According to SCC-DFTB (tight binding), body-centered cubic metallic silver (+1.2% [001] uniaxial strain) has a density of states within about 0.2 eV of the Fermi energy of 0.349 states/eV per atom, an avg. Fermi velocity v_F of 11.51 10⁵ m/s, a strain energy of -0.690 meV/atom and a uniaxial stress σ (positive in tension) of -0.508 GPa.

According to r2SCAN meta-GGA, gallium monophosphide (GaP) (Pa3̄, no. 205) (lattice parameters set to GaAs values) has a G_VRH of 51.09 GPa, a Hill Young's modulus E_H of 111.3 GPa, a C11 of 115.6 GPa, a C12 of 9.94 GPa and a C44 of 49.97 GPa. In the lab, unstrained GaP (F-43m) shows a shear modulus of 56 GPa (polycrystal, 298 K) and a Young's modulus of 142 GPa.

According to HSE06 hybrid DFT, hexagonal dieuropium trioxide has a magnetization M of 2.40 Bohr magnetons per atom.

At the DFT (PBEsol) level, Au₃Sn₄ (R3̄m, no. 166) (remark: without LO-TO splitting) shows a maximum zone-center phonon frequency (no LO-TO splitting) of 142 cm^-1.

According to PET-MAD-S 1.6 (machine-learned potential), Zr₁₂In₂BiSb (Fm3̄, no. 202) has a formation energy per atom of -0.37 eV/atom.

At the DFT (PBEsol) level, CdZn₂S₃ (P3m1, no. 156) shows a formation energy per atom of -0.72 eV/atom.

According to v2-sregTM, InVF₆ (Fm3̄m, no. 225) has a spin polarisation of the electronic states near the Fermi level of 100 % and a maximum atom-resolved spin moment of 1.852 Bohr magnetons.

At the AM05 level, Ca₃In₂O₆ (I4/mmm, no. 139) shows an electron band mass of 0.30 m₀.

According to HSE06 hybrid DFT, Sr₄N₂FBr (R3̄m, no. 166) has a formation energy per atom of -1.64 eV/atom.

At the HSE12 level, trizinc dinitride (Zn₃N₂) (P6₃/mmc, no. 194) shows a calculated E_g^dir of 0.972 eV. Experiment gives Zn3N2 (anti-bixbyite, Ia-3) an optical gap of 1.49 eV (direct; sputtered polycrystalline film with about 5 at.% oxygen, Tauc plot).

At the GW (G0W0 from r2SCAN) level, zinc fluorotitanate (ZnTiF₆) (Fm3̄m, no. 225) (at p = 4 GPa) shows a calculated energy band gap of 8.67 eV.

At the r2SCAN meta-GGA level, wurtz-kesterite CZSiS (-4.5% (001) biaxial strain) shows a calculated energy band gap of 1.93 eV. When unstrained Cu2ZnSiS4 (orthorhombic wurtz-stannite, Pmn21) is measured, the optical gap is 3.25 eV (optical band edge).